Computed values

Q: What does DFT (LDA) give for Co3Cs2N2S (#191)?
A: The electronic DOS in a window of about ±0.2 eV centered on the Fermi energy is 1.592 states/eV per atom, the spin polarization near the Fermi level is -57.13 % and the largest local magnetic moment (spin contribution) is 0.753 Bohr magnetons.

Task: estimate the PET-OMAD-S (machine-learned potential) result for AgB (P63/mmc).
Answer: enthalpy of formation 0.41 eV per atom

Task: estimate the DFT-PBEsol result for a sheet of VS2.
Answer: work function Φ 5.93 eV

Task: estimate the DFT-PBE result for Al2Zr4CN (#164).
Answer: electronic DOS in a window of about ±0.2 eV centered on the Fermi energy 0.373 states/eV per atom

Task: estimate the PET-OMat-S (machine-learned potential) result for ordered FeAs0.5Sb0.5 (#38) (+1% biaxial strain in the (001) plane).
Answer: strain energy 1.829 meV per atom and average in-plane stress (tensile positive) 1.789 GPa

Q: What does DFT-PBEsol give for Cu2Co (#139)?
A: The magnetic moment per atom is 0.52 Bohr magnetons per atom.

Task: estimate the DFT-PBEsol result for WAs2 (#180).
Answer: theoretical band gap 0.00 eV

Q: What does mBJ give for ordered Hf0.5Zr0.5O2 (#65)?
A: The theoretical band gap is 4.72 eV.